Computed values

Calculations on a neutral Ta-on-Nb antisite in TiTa2NbC4 (space group P4/mmm) (32-atom cell) with DFT-HSE06 yield a density of electronic states g(E) within roughly 0.4 eV on either side of the Fermi level of 0.259 states/eV per atom. Calculations on Ti2MoCo (space group P4/mmm) with r²SCAN+SOC yield a density of electronic states g(E) within roughly 0.4 eV on either side of the Fermi level of 0.815 states/eV per atom, a largest local magnetic moment (spin contribution) of 1.210 μ_B and a maximum absolute site-resolved orbital moment m_orb of 0.047 μ_B. Calculations on SrAg2GeS4 (space group No. 23) with GW (G0W0@HSE06) yield a median optical transition energy of 6.870 eV. Calculations on Li3Tl12S2F13 (space group No. 1) (far pair) with DFT-HSE06 yield a computed largest energy gap near the Fermi level of 3.095 eV and a computed E_gap (HOMO-LUMO) of 3.095 eV. Calculations on a neutral Ge_Ti center (next to 4 Ge and 1 Si) in Ti2V2GeSi (space group No. 99) (24-atom cell, from the pure elements) with optB88-vdW (remark: doubtful: it includes the strain energy of another functional's geometry) yield a defect formation enthalpy ΔH_f of 3.5 eV. Calculations on the (11-20) face of Ga3N2P (space group No. 156) (8.5 Å film) with DFT-HSE06 yield an electron affinity (EA) of 4.0 eV. With DFT-r2SCAN, we obtain for the (100) surface of Sc2CoAl4Ge2 (space group I4/mmm) (6.0 Å film) a density of electronic states g(E) within roughly 0.2 eV on either side of the Fermi level of 0.506 states/eV per atom. With DFT-PBEsol, we obtain for In3Al2N2P3 (space group No. 44) a lowest zone-centre optic mode frequency (negative when imaginary) of 53.41 cm-1.